Simulation summary

When Ag1 Cd1 Lu1 Se3 [No. 44] is calculated with DFT (PBEsol), the D_calc is 7.82 g/cm³. When Be1 Cl1 I1 [No. 15] is calculated with r2SCAN+rVV10, the D_calc is 3.26 g/cm³ and the cohesive energy is 3.38 eV per atom. When Co2 Mn1 O6 [No. 12] is calculated with r2SCAN meta-GGA, the D_calc is 5.38 g/cm³, the cohesive energy is 4.69 eV per atom and the N(E_F) is 0.24 per eV per atom. We ran r2SCAN meta-GGA on Pt3 Si1 Y4 [No. 31] and found that its D_calc is 9.03 g/cm³, its energy relative to competing phases is 22 meV atom⁻¹, its cohesive energy is 5.99 eV per atom and its N(E_F) is 0.43 per eV per atom. When Ge1 La1 Zn1 [No. 187] is calculated with r2SCAN meta-GGA, the D_calc is 6.60 g/cm³, the energy relative to competing phases is 12 meV atom⁻¹, the cohesive energy is 3.88 eV per atom and the N(E_F) is 0.56 per eV per atom. We ran r2SCAN+rVV10 on C2 Cs1 Pd1 Rb1 [No. 164] and found that its D_calc is 4.23 g/cm³ and its cohesive energy is 4.32 eV per atom. We ran DFT (PBEsol) on Th3B2C3 [P2/m] and found that its D_calc is 10.13 g/cm³ and its N(E_F) is 0.33 per eV per atom. In the lab, it shows a density of 9.94 g/cm³ (from unit cell). When Ca1 Ir5 P2 Sc1 [No. 123] is calculated with DFT (PBEsol), the D_calc is 13.40 g/cm³ and the N(E_F) is 0.43 per eV per atom. When Cl1 Se1 Y1 [No. 59] is calculated with r2SCAN+D4, the D_calc is 3.89 g/cm³ and the energy relative to competing phases is -1 meV atom⁻¹. When Ca1 Mg1 Pt2 [No. 194] is calculated with r2SCAN meta-GGA, the D_calc is 9.69 g/cm³, the energy relative to competing phases is 119 meV atom⁻¹, the cohesive energy is 4.62 eV per atom and the N(E_F) is 0.30 per eV per atom. We ran r2SCAN meta-GGA on Co1 Fe1 H6 Rb1 [No. 156] (treated as non-magnetic) and found that its D_calc is 2.63 g/cm³ and its cohesive energy is 2.60 eV per atom. We ran r2SCAN meta-GGA on As1 Na1 O5 Ti1 [No. 9] and found that its D_calc is 3.89 g/cm³, its energy relative to competing phases is -32 meV atom⁻¹ and its cohesive energy is 5.17 eV per atom.